Al2CuNiPt (P3m1, No. 156) by DFT (PBEsol) → lattice parameter along the a axis 4.054 angstrom, c lattice constant 5.007 angstrom, ρ 8.652 g/cm3, average nearest-neighbor distance 2.441 angstrom, minimum atomic pair distance r_min 2.398 angstrom